Simulation summary

r2SCAN gives TiTaFe2 (P4/mmm) a reflectivity for light of wavelength 450 nm of 52 %, a reflectivity for light of wavelength 550 nm of 52 %, a reflectivity for light of wavelength 633 nm of 55 % and a reflectivity for light of wavelength 650 nm of 55 %. r2SCAN+rVV10 gives La4GeTe2Se (P2/m) a reflectivity for light of wavelength 450 nm of 27 %, a reflectivity for light of wavelength 550 nm of 26 %, a reflectivity for light of wavelength 633 nm of 27 % and a reflectivity for light of wavelength 650 nm of 27 %. r2SCAN predicts that Zr6Sn2P (P-62m) has a reflectivity for light of wavelength 450 nm of 42 %, a reflectivity for light of wavelength 550 nm of 49 %, a reflectivity for light of wavelength 633 nm of 59 % and a reflectivity for light of wavelength 650 nm of 60 %. r2SCAN predicts that CaMg3Pd (Pnma) has a reflectivity for light of wavelength 450 nm of 71 %, a reflectivity for light of wavelength 550 nm of 82 %, a reflectivity for light of wavelength 633 nm of 85 % and a reflectivity for light of wavelength 650 nm of 85 %. r2SCAN gives SrAg2SnGe (I4mm) a reflectivity for light of wavelength 450 nm of 49 %, a reflectivity for light of wavelength 550 nm of 43 %, a reflectivity for light of wavelength 633 nm of 36 % and a reflectivity for light of wavelength 650 nm of 35 %. r2SCAN predicts that Ba2GdO4 (I4/mmm) has a reflectivity for light of wavelength 450 nm of 4 %, a reflectivity for light of wavelength 550 nm of 31 %, a reflectivity for light of wavelength 633 nm of 29 % and a reflectivity for light of wavelength 650 nm of 29 %. r2SCAN predicts that HfPd5Pt6 (P2/m) has a reflectivity for light of wavelength 450 nm of 60 %, a reflectivity for light of wavelength 550 nm of 69 %, a reflectivity for light of wavelength 633 nm of 70 % and a reflectivity for light of wavelength 650 nm of 70 %. r2SCAN gives Co2AlB2 (Cmmm) a reflectivity for light of wavelength 450 nm of 38 %, a reflectivity for light of wavelength 550 nm of 38 %, a reflectivity for light of wavelength 633 nm of 43 % and a reflectivity for light of wavelength 650 nm of 44 %. r2SCAN gives Heusler Co2HfAl a reflectivity for light of wavelength 450 nm of 47 %, a reflectivity for light of wavelength 550 nm of 43 %, a reflectivity for light of wavelength 633 nm of 46 % and a reflectivity for light of wavelength 650 nm of 46 %. r2SCAN predicts that LaAu9In2 (R-3m) has a reflectivity for light of wavelength 450 nm of 58 %, a reflectivity for light of wavelength 550 nm of 57 %, a reflectivity for light of wavelength 633 nm of 62 % and a reflectivity for light of wavelength 650 nm of 64 %. r2SCAN gives BaCu8Zn4 (I4/mmm) a reflectivity for light of wavelength 450 nm of 58 %, a reflectivity for light of wavelength 550 nm of 67 %, a reflectivity for light of wavelength 633 nm of 76 % and a reflectivity for light of wavelength 650 nm of 76 %. r2SCAN gives Y2Pd4AlGe3 (P-4m2) a reflectivity for light of wavelength 450 nm of 40 %, a reflectivity for light of wavelength 550 nm of 50 %, a reflectivity for light of wavelength 633 nm of 56 % and a reflectivity for light of wavelength 650 nm of 56 %. r2SCAN gives Sc3InO2 (Pmmn) a reflectivity for light of wavelength 450 nm of 51 %, a reflectivity for light of wavelength 550 nm of 51 %, a reflectivity for light of wavelength 633 nm of 46 % and a reflectivity for light of wavelength 650 nm of 46 %. r2SCAN predicts that HfNiPt (P4/nmm) has a reflectivity for light of wavelength 450 nm of 63 %, a reflectivity for light of wavelength 550 nm of 65 %, a reflectivity for light of wavelength 633 nm of 62 % and a reflectivity for light of wavelength 650 nm of 62 %. r2SCAN+rVV10 predicts that GaNb2Te4 (C2/m) has a reflectivity for light of wavelength 450 nm of 43 %, a reflectivity for light of wavelength 550 nm of 42 %, a reflectivity for light of wavelength 633 nm of 40 % and a reflectivity for light of wavelength 650 nm of 39 %. r2SCAN gives MgHf4Zr5 (P4/mmm) a reflectivity for light of wavelength 450 nm of 53 %, a reflectivity for light of wavelength 550 nm of 57 %, a reflectivity for light of wavelength 633 nm of 60 % and a reflectivity for light of wavelength 650 nm of 61 %. r2SCAN gives V2AuC (R-3m) a reflectivity for light of wavelength 450 nm of 51 %, a reflectivity for light of wavelength 550 nm of 60 %, a reflectivity for light of wavelength 633 nm of 63 % and a reflectivity for light of wavelength 650 nm of 61 %. r2SCAN predicts that Sc2Rh3In2 (R-3m) has a reflectivity for light of wavelength 450 nm of 42 %, a reflectivity for light of wavelength 550 nm of 50 %, a reflectivity for light of wavelength 633 nm of 48 % and a reflectivity for light of wavelength 650 nm of 48 %. r2SCAN predicts that Ca2LaSbN (P4/mmm) has a reflectivity for light of wavelength 450 nm of 30 %, a reflectivity for light of wavelength 550 nm of 21 %, a reflectivity for light of wavelength 633 nm of 15 % and a reflectivity for light of wavelength 650 nm of 14 %. r2SCAN predicts that LaAuAl2 (Cmcm) has a reflectivity for light of wavelength 450 nm of 59 %, a reflectivity for light of wavelength 550 nm of 61 %, a reflectivity for light of wavelength 633 nm of 57 % and a reflectivity for light of wavelength 650 nm of 56 %. r2SCAN predicts that Pt3As2 (Ibam) has a reflectivity for light of wavelength 450 nm of 49 %, a reflectivity for light of wavelength 550 nm of 51 %, a reflectivity for light of wavelength 633 nm of 58 % and a reflectivity for light of wavelength 650 nm of 59 %. r2SCAN gives CaRh2Ga2B (P4/mmm) a reflectivity for light of wavelength 450 nm of 43 %, a reflectivity for light of wavelength 550 nm of 38 %, a reflectivity for light of wavelength 633 nm of 43 % and a reflectivity for light of wavelength 650 nm of 46 %. r2SCAN predicts that Pd6AuIn5 (Immm) has a reflectivity for light of wavelength 450 nm of 38 %, a reflectivity for light of wavelength 550 nm of 39 %, a reflectivity for light of wavelength 633 nm of 65 % and a reflectivity for light of wavelength 650 nm of 71 %. r2SCAN gives Y2CuB2 (Cmmm) a reflectivity for light of wavelength 450 nm of 41 %, a reflectivity for light of wavelength 550 nm of 35 %, a reflectivity for light of wavelength 633 nm of 35 % and a reflectivity for light of wavelength 650 nm of 36 %. r2SCAN+rVV10 gives La2MgRu (Cmcm) a reflectivity for light of wavelength 450 nm of 51 %, a reflectivity for light of wavelength 550 nm of 56 %, a reflectivity for light of wavelength 633 nm of 55 % and a reflectivity for light of wavelength 650 nm of 54 %. r2SCAN+rVV10 predicts that Sr3Ni2Sb4 (C2/m) has a reflectivity for light of wavelength 450 nm of 38 %, a reflectivity for light of wavelength 550 nm of 43 %, a reflectivity for light of wavelength 633 nm of 45 % and a reflectivity for light of wavelength 650 nm of 45 %. r2SCAN predicts that V3W2Mo3 (Immm) has a reflectivity for light of wavelength 450 nm of 56 %, a reflectivity for light of wavelength 550 nm of 58 %, a reflectivity for light of wavelength 633 nm of 59 % and a reflectivity for light of wavelength 650 nm of 60 %. r2SCAN gives NbW (Fd-3m) a reflectivity for light of wavelength 450 nm of 54 %, a reflectivity for light of wavelength 550 nm of 56 %, a reflectivity for light of wavelength 633 nm of 58 % and a reflectivity for light of wavelength 650 nm of 59 %. r2SCAN predicts that Tc8N (P-3m1) has a reflectivity for light of wavelength 450 nm of 65 %, a reflectivity for light of wavelength 550 nm of 60 %, a reflectivity for light of wavelength 633 nm of 60 % and a reflectivity for light of wavelength 650 nm of 60 %. r2SCAN+rVV10 predicts that BaNiIn (P21/m) has a reflectivity for light of wavelength 450 nm of 44 %, a reflectivity for light of wavelength 550 nm of 52 %, a reflectivity for light of wavelength 633 nm of 50 % and a reflectivity for light of wavelength 650 nm of 50 %. r2SCAN gives YRu4Sb12 (Im-3) a reflectivity for light of wavelength 450 nm of 53 %, a reflectivity for light of wavelength 550 nm of 50 %, a reflectivity for light of wavelength 633 nm of 47 % and a reflectivity for light of wavelength 650 nm of 47 %. r2SCAN predicts that Ca2MgPt2Sn3 (Cm) has a reflectivity for light of wavelength 450 nm of 52 %, a reflectivity for light of wavelength 550 nm of 50 %, a reflectivity for light of wavelength 633 nm of 53 % and a reflectivity for light of wavelength 650 nm of 54 %.